[r2SCAN meta-GGA] AcWN3 (R3c): m_e* (DOS) = 2.5 mₑ, 300 K effective density of conduction-band states N_C = 9.9e+19 cm^-3, spacing of the two lowest CBs = 0.16 eV, hole mass = 1.1 mₑ, hole DOS effective mass = 2.2 mₑ, 300 K effective density of valence-band states N_V = 8.4e+19 cm^-3
[r2SCAN+rVV10] CaAl2Si2-type BaCd2As2: m_e* (DOS) = 0.40 mₑ, 300 K effective density of conduction-band states N_C = 6.3e+18 cm^-3, spacing of the two lowest CBs = 0.08 eV, hole mass = 0.35 mₑ, hole DOS effective mass = 0.71 mₑ, 300 K effective density of valence-band states N_V = 1.5e+19 cm^-3
[r2SCAN+rVV10] C12H14CoF2N2O8 (C2/m): m_e* (DOS) = 18 mₑ, 300 K effective density of conduction-band states N_C = 1.9e+21 cm^-3, splitting between the lowest CB and the next like-spin CB = 0.25 eV, energy separation to the opposite-spin conduction band minimum = 0.27 eV, hole mass = 12 mₑ, hole DOS effective mass = 6.4 mₑ
[r2SCAN+U] CsRb5ZnFeO5 (Cm): m_e* (DOS) = 0.47 mₑ, 300 K effective density of conduction-band states N_C = 8e+18 cm^-3, splitting between the lowest CB and the next like-spin CB = 0.80 eV, hole DOS effective mass = 18 mₑ, 300 K effective density of valence-band states N_V = 2e+21 cm^-3, splitting between the top valence band and the next same-spin band = 0.03 eV
[r2SCAN+rVV10] InNbCl6 (C2/m): m_e* (DOS) = 8.7 mₑ, 300 K effective density of conduction-band states N_C = 6.4e+20 cm^-3, spacing of the two lowest CBs = 0.00 eV, hole mass = 1.0 mₑ, hole DOS effective mass = 2.7 mₑ, 300 K effective density of valence-band states N_V = 1.1e+20 cm^-3
[r2SCAN meta-GGA] NaAgGa2S4 (I-4): m_e* (DOS) = 0.23 mₑ, 300 K effective density of conduction-band states N_C = 2.8e+18 cm^-3, spacing of the two lowest CBs = 1.25 eV, hole mass = 2.7 mₑ, hole DOS effective mass = 8.9 mₑ, 300 K effective density of valence-band states N_V = 6.6e+20 cm^-3
[r2SCAN+rVV10] RbLaPo2 (R-3m): m_e* (DOS) = 1.5 mₑ, 300 K effective density of conduction-band states N_C = 4.5e+19 cm^-3, spacing of the two lowest CBs = 0.79 eV, hole mass = 0.68 mₑ, hole DOS effective mass = 1.3 mₑ, 300 K effective density of valence-band states N_V = 3.5e+19 cm^-3
[r2SCAN+U] Mn2Mo3O8 (P63mc): m_e* (DOS) = 15 mₑ, 300 K effective density of conduction-band states N_C = 1.4e+21 cm^-3, splitting between the lowest CB and the next like-spin CB = 0.02 eV, hole mass = 19 mₑ, hole DOS effective mass = 18 mₑ, 300 K effective density of valence-band states N_V = 2e+21 cm^-3